Simulation summary

DFT-r2SCAN predicts that Fe substituting for Zn (site 3 of 4) in Zn6SSe5 (Pmm2) (1 in 24) has an energy of substitution of 1.2 eV.

GW (G0W0 from PBEsol) predicts that B20 osmium monosilicide has a strong-absorption onset (α = 10 μm⁻¹) of 1.368 eV, a reflectance at 589 nm of 44.71 %, a refractive index n (λ = 589 nm) of 4.808, an absorption index k at 589 nm of 1.024, a refractive index n (λ = 193 nm) of 3.443 and an absorption index k at 193 nm of 2.041.

DFT-r2SCAN gives a neutral missing Ta atom (v_Ta) in Ta4CoSi (#97) (24-atom supercell, referenced to the pure elements) a formation enthalpy of 4.0 eV.

DFT (LDA) gives the Au4Ag7Sb(110) surface (#12) (11.2 Å thick) a workfunction of 4.7 eV.

DFT-r2SCAN predicts that a neutral missing Y atom (v_Y) in MgLa2YCo (#123) (30-atom supercell) has an average outward breathing displacement of the defect's nearest neighbours of 0.044 Å and a largest atomic shift in the host crystal of 0.333 Å.

DFT-r2SCAN predicts that the Ni3Fe(11-20) surface (#166) (6.2 Å thick) has a total magnetic moment per atom of 1.3 μB/atom.

DFT-r2SCAN predicts that neutral Si on the Hf site (Si_Hf) in Hf2Mo3Si (#194) (36-atom supercell) has a N(E) within ~0.4 eV of EF of 0.646 states/eV per atom.

DFT-r2SCAN predicts that a neutral Nb-on-Ta antisite in Ti2TaNbC4 (Pmmm) (32-atom cell) has a N(E) within ~0.4 eV of EF of 0.267 states/eV per atom.

PET-OMAD-S (machine-learned potential) predicts that Ga4AlSb5 (#82) has a polycrystalline shear modulus in the Voigt-Reuss-Hill approximation of 26.96 GPa, a modulus of elasticity (Hill average) of 68.24 GPa, a C11 of 78.53 GPa, a C12 of 30.28 GPa, a C13 of 36.63 GPa and a C33 of 72.48 GPa.

DD-RSH-CAM predicts that a S dopant on a Te site (S_Te) in Cd2SeTe (#122) (substituted fraction x = 1/8) has a theoretical HOMO-LUMO energy gap ΔEHL of 1.485 eV.

DFT (LDA) gives a C dopant on an O site (C_O) in Y4In2O (#11) (substituted fraction x = 1/4) a N(E) within ~0.4 eV of EF of 0.750 states/eV per atom.

PET-OMat-S (machine-learned potential) predicts that neutral Y on the Co site (Y_Co) in Mg3Y2Co2 (#65) (35-atom supercell, referenced to the pure elements) has a formation enthalpy of 2.0 eV.

BEEF-vdW gives C substituting for P in Ta4CoP (P4/mcc) (1 in 4) an energy of substitution of 2.3 eV.

optB86b-vdW gives Au substituting for Mg in MgO2 (Pa-3) (1 in 16) a total spin moment ms of the cell of 0.999 Bohr magnetons and a highest spin moment of any atom of 0.457 Bohr magnetons.

DFT (LDA) predicts that the LaAuO(101) surface (#129) (14.1 Å thick) has an EA of 3.8 eV.

DFT-PBEsol predicts that neutral Sb on the Ga site (Sb_Ga) (site 2 of 4) in Ga8AsSb7 (#3) (32-atom supercell, referenced to the pure elements) has a formation enthalpy of 1.7 eV.

rev-vdW-DF2 gives Sc2AgGa2 (#127) a N(E) within ~0.4 eV of EF of 0.657 states/eV per atom.

MACE-MPA-0 (machine-learned potential) gives Ti2Co2Al (#127) a lowest optical phonon frequency at Γ (imaginary shown as negative) of 105.7 cm⁻¹.

DFT-PBEsol predicts that a Bi dopant on a S site (Bi_S) (site 3 of 3) in cadmium monosulfide (#160) (substituted fraction x = 1/12) has an energy of substitution of 2.9 eV.

DFT-PBEsol predicts that RuPt4Pd3 (#139) has an enthalpy of formation of 0.0 eV/atom.

HSE06+D3(BJ) gives Nb substituting for Hf (site 1 of 2) in HfSnS4 (P3m1) (1 in 6) (remark: doubtful: it includes the strain energy of another functional's geometry) an energy of substitution of 2.6 eV.

r2SCAN+SOC gives Sb substituting for Cd in CdZn3O4 (I-42m) (1 in 4) an energy of substitution of 2.0 eV.

HSE06+D3 gives a 2D form of SnPt3S2Se6 (#6) (thickness of 2 layers) (remark: doubtful) an ionization energy of 6.2 eV.

DFT-PBEsol predicts that a Fe dopant on a Sn site (Fe_Sn) (7-fold site) in Ru3Sn7 (#229) (substituted fraction x = 1/28) has an energy of substitution of 1.9 eV.